First-principles data

r2SCAN+SOC gives the (100) face of PbCs2F2Cl2 (space group I4/mmm, no. 139) (thickness t = 9.7 Å) (remark: doubtful: it includes the strain energy of another functional's geometry) a surface energy of 0.19 J/m2.

PBEsol predicts that the (11-20) surface of Ti4Co3Pd (space group R-3m) (6.3 Å film) has a surface energy of 1.84 J/m2.

PET-OMat-S (machine-learned potential) predicts that the (110) surface of BaPtIn2 (space group Cmcm) (8.4 Å film) has a surface energy of 0.64 J/m2.

PBEsol predicts that the (010) face of InLiF3 (space group P-1, no. 2) (thickness t = 9.5 Å) has a surface energy of 0.87 J/m2.

PBEsol predicts that the (101) face of Au5YLa4 (space group P4/mmm, no. 123) (thickness t = 14.4 Å) has a surface energy of 1.11 J/m2.

PBEsol predicts that the (100) face of iridium monoboride (space group Cmcm, no. 63) (thickness t = 6.0 Å) has a surface energy of 2.65 J/m2.

r2SCAN predicts that the (100) surface of Cs2UO4 (space group I4/mmm) (6.6 Å film) has a surface energy of 0.53 J/m2.

vdW-DF gives the (0001) face of Al4Co2Ir (space group R-3m, no. 166) (thickness t = 6.5 Å) a surface energy of 1.74 J/m2.

r2SCAN+rVV10 gives the (001) face of scheelite-type strontium chromate(VI) (thickness t = 12.3 Å) a surface energy of 0.61 J/m2.

HISS gives the (11-20) face of TlYSSe (space group P63mc, no. 186) (thickness t = 10.1 Å) (remark: doubtful: it includes the strain energy of another functional's geometry) a surface energy of 0.62 J/m2.

r2SCAN predicts that the (100) face of AuKTe2 (space group P4/mbm, no. 127) (thickness t = 4.0 Å) has a surface energy of 0.17 J/m2.

PBEsol predicts that the (100) face of MgLiBN2 (space group I-4m2, no. 119) (thickness t = 7.6 Å) has a surface energy of 0.73 J/m2.

PBEsol predicts that the (110) face of MoNb2Ti (space group Fm-3m, no. 225) (thickness t = 11.3 Å) has a surface energy of 2.36 J/m2.

r2SCAN gives the (110) surface of RuRhAlSi (space group F-43m) (4.2 Å film) a surface energy of 1.96 J/m2.

PBEsol predicts that the (11-20) surface of IrRhNi2Al4 (space group R-3m) (4.2 Å film) has a surface energy of 1.93 J/m2.

HSE06 gives the (010) surface of CuHgSI (space group Pna21) (8.3 Å film) (remark: doubtful: the cell's symmetry or starting geometry may have kept it from a lower structure) a surface energy of 0.22 J/m2.

HSE06 gives the (10-10) face of Ru3Cr (space group P63/mmc, no. 194) (thickness t = 11.5 Å) (remark: doubtful: it includes the strain energy of another functional's geometry) a surface energy of 2.73 J/m2.

MACE-MPA-0 (machine-learned potential) predicts that the (010) face of HgCdMgTe3 (space group Cm, no. 8) (thickness t = 6.9 Å) has a surface energy of 0.19 J/m2.

HSE06 predicts that the (110) face of Rh4VMg3 (space group P4/mmm, no. 123) (thickness t = 4.3 Å) (remark: doubtful: it includes the strain energy of another functional's geometry) has a surface energy of 1.72 J/m2.

PBEsol gives the (111) face of NpCs2Br6 (space group Fm-3m, no. 225) (thickness t = 6.3 Å) (remark: doubtful: the run may have ended in a false, metastable or unconverged electronic or spin state) a surface energy of 0.04 J/m2.

LDA predicts that the (10-10) face of GaIn2La3 (space group P-3m1, no. 164) (thickness t = 9.4 Å) (remark: doubtful: it includes the strain energy of another functional's geometry) has a surface energy of 0.99 J/m2.

PBEsol gives the (10-10) face of NiMn5 (space group P-62m, no. 189) (thickness t = 3.7 Å) a surface energy of 3.70 J/m2.

PBEsol predicts that the (10-10) surface of Hf2VC3 (space group P-3m1) (8.2 Å film) has a surface energy of 3.17 J/m2.

AM05 predicts that the (100) face of Al2Nb3 (space group P4/mbm, no. 127) (thickness t = 17.4 Å) (remark: doubtful: it includes the strain energy of another functional's geometry) has a surface energy of 2.74 J/m2.